DFT-r2SCAN run on Cu₂NiSn₂ (P6̄m2, #187) finished: cell volume per atom = 16 Å^3/atom
DFT-PBEsol run on Co₂NiP₆Si₃ (C2, #5) finished: cell volume per atom = 16 Å^3/atom